r2SCAN run on AgCdAlTe3 (space group No. 20) finished: volume = 32.2 Å³ per atom
r2SCAN run on Ca2Ga2O5 (space group No. 46) finished: electronic permittivity by r2SCAN = 3.62
r2SCAN run on Hf3TaN4 (space group Pm-3m) finished: spin polarisation of the current, negative for the minority spin = 0.00 %, lowest plasma frequency of any direction = 9.08 eV, highest plasma frequency of any direction = 9.08 eV, resistivity times mean free path = 6.3 10⁻¹⁶ Ω m², resistivity times mean free path, along the best axis = 6.3 10⁻¹⁶ Ω m², resistivity times mean free path, along the worst axis = 6.3 10⁻¹⁶ Ω m²
r2SCAN run on La3YO6 (space group R-3) finished: highest vibration at Γ, without the longitudinal shift = 557 cm⁻¹, strongest Raman line between 120 and 400 cm⁻¹ = 284 cm⁻¹, scattering efficiency of the strongest Raman line between 120 and 400 cm⁻¹ = 154.4 10⁻⁹ per cm and steradian, share of the strongest Raman line between 120 and 400 cm⁻¹ in the spectrum's area = 28 %, scattering efficiency of all the Raman lines between 120 and 400 cm⁻¹, longitudinal ones aside = 491.0 10⁻⁹ per cm and steradian
GW (G0W0 from r2SCAN) run on boron nitride (space group No. 223) finished: calculated band gap = 4.27 eV [observed: BN (hexagonal, P63/mmc): band gap = 5.96 eV]
PBEsol run on LuZrCo4 (space group F-43m) finished: shear modulus = 82 GPa, Young's modulus = 216 GPa
r2SCAN run on AlSn6O8 (space group F-43m) finished: density = 5.39 g/cm³, energy above competing phases = 132 meV/atom, cohesive energy = 4.69 eV/atom, states at Fermi level = 0.29 per eV per atom
r2SCAN run on In4Se5 (space group P-3m1) finished: net magnetic moment = 0.00 μB per atom
r2SCAN run on CaYRh4 (space group No. 216) finished: formation energy = -0.63 eV per atom
r2SCAN run on PZT 75/25 (space group No. 160), (11-20) face finished: surface energy = 1.08 J/m²
r2SCAN run on YSi8O (space group R-3m) finished: net magnetic moment = 0.00 μB per atom
HSE06 run on Cs2WO2F4 (space group No. 15) finished: calculated least direct gap = 5.86 eV, calculated band gap with spin-orbit coupling = 5.72 eV